{"formula": "tetragonal ZrVN2", "sg": "P4/mmm", "xc": "DFT (PBEsol)", "remark": "doubtful", "spin polarization ratio near the Fermi energy [%]": 25.57, "largest local magnetic moment (spin contribution) [Bohr magnetons]": 0.520}
{"formula": "rhombohedral Pt3PdFe3", "sg": "R3", "case": "in the unit cell of Co3PdFe3", "xc": "DFT (PBEsol)", "spin polarization ratio near the Fermi energy [%]": -8.85, "largest local magnetic moment (spin contribution) [Bohr magnetons]": 2.464}
{"formula": "trigonal Zr3V3C4", "sg": "P3m1", "case": "in the unit cell of Zr3Ti3C4", "xc": "optB88-vdW", "spin polarization ratio near the Fermi energy [%]": 25.18, "largest local magnetic moment (spin contribution) [Bohr magnetons]": 0.954}
{"formula": "orthorhombic NdLaCo10", "sg": "Pmmm", "xc": "DFT (PBE)", "remark": "doubtful", "spin polarization ratio near the Fermi energy [%]": -22.79}
{"formula": "trigonal Cu2ZnSnO4", "sg": "P-3m1", "case": "biaxially strained by +0.75% in the (0001) plane", "xc": "DFT (PBEsol)", "spin polarization ratio near the Fermi energy [%]": -43.31, "largest local magnetic moment (spin contribution) [Bohr magnetons]": 0.169, "energy relative to the unstrained structure [meV per atom]": 0.513, "average in-plane stress (tensile positive) [GPa]": 0.997}
{"formula": "Ru2FeBi", "sg": "Fm-3m", "xc": "DFT (PBE)", "spin polarization ratio near the Fermi energy [%]": -55.06, "shear modulus (VRH average) [GPa]": 58.92, "aggregate Young's modulus Y (VRH) [GPa]": 158.4, "C11 [GPa]": 239.7, "C12 [GPa]": 134.6, "C44 [GPa]": 63.62}
{"formula": "tetragonal NiMn", "sg": "P4/mmm", "xc": "LAK", "spin polarization ratio near the Fermi energy [%]": -12.53}
{"formula": "monoclinic La3Re2O10", "sg": "C2/m", "case": "ε_biax = -2.25% in the (001) plane, all other strains zero", "xc": "DFT (PBE)", "spin polarization ratio near the Fermi energy [%]": 6.78, "largest local magnetic moment (spin contribution) [Bohr magnetons]": 0.194, "energy relative to the unstrained structure [meV per atom]": 14.76, "average in-plane stress (tensile positive) [GPa]": -7.596}
{"formula": "rhombohedral Ti2AlRuO6", "sg": "R3", "xc": "DFT (PBE)", "spin polarization ratio near the Fermi energy [%]": 94.09, "largest local magnetic moment (spin contribution) [Bohr magnetons]": 0.471}
{"formula": "orthorhombic VNbO4", "sg": "Cmmm", "xc": "SCAN", "remark": "doubtful: differences from other cells or methods may come from unequal k-meshes, smearings or other settings", "spin polarization ratio near the Fermi energy [%]": 81.78}
{"formula": "CrVAs2Cl2", "sg": "P-6m2", "case": "+1% uniaxial strain along [11-20]", "xc": "rev-vdW-DF2", "spin polarization ratio near the Fermi energy [%]": 27.29, "σ_uniaxial (tensile > 0) [GPa]": 1.004}
{"formula": "Mn6Cd2CN", "sg": "P4/mmm", "xc": "DFT (PBE)", "spin polarization ratio near the Fermi energy [%]": -24.57, "largest local magnetic moment (spin contribution) [Bohr magnetons]": 3.145}
{"formula": "Sr2ZrRuO6", "sg": "P4/mmm", "case": "at 8 GPa", "xc": "DFT (PBE)", "spin polarization ratio near the Fermi energy [%]": 2.57}
{"formula": "hexagonal AlVO2Se2", "sg": "P-6m2", "xc": "PBE+D3(BJ)", "spin polarization ratio near the Fermi energy [%]": -32.46, "largest local magnetic moment (spin contribution) [Bohr magnetons]": 0.389}
{"formula": "cubic Sr2CrSnO6", "sg": "Fm-3m", "xc": "LDA+U", "remark": "doubtful: the smearing may have much effect on the result", "spin polarization ratio near the Fermi energy [%]": 79.04}
{"formula": "hexagonal Mn5Si3", "sg": "P63/mcm", "case": "in the unit cell of Nb5Si3", "xc": "DFT (PBE)", "spin polarization ratio near the Fermi energy [%]": -28.66, "largest local magnetic moment (spin contribution) [Bohr magnetons]": 3.212}
{"formula": "orthorhombic TaVO4", "sg": "Cmmm", "case": "external pressure of 5 GPa", "xc": "DFT (r2SCAN)", "spin polarization ratio near the Fermi energy [%]": 93.34, "largest local magnetic moment (spin contribution) [Bohr magnetons]": 1.770}
{"formula": "β-H2CoO2", "case": "biaxially strained by -1.6% in the (0001) plane", "xc": "r2SCAN+rVV10", "spin polarization ratio near the Fermi energy [%]": -100, "largest local magnetic moment (spin contribution) [Bohr magnetons]": 2.703, "energy relative to the unstrained structure [meV per atom]": 1.905, "average in-plane stress (tensile positive) [GPa]": -2.764}
{"formula": "hexagonal Li6CoAs2", "sg": "P-62m", "xc": "DFT (PBEsol)", "spin polarization ratio near the Fermi energy [%]": -43.71, "largest local magnetic moment (spin contribution) [Bohr magnetons]": 1.179}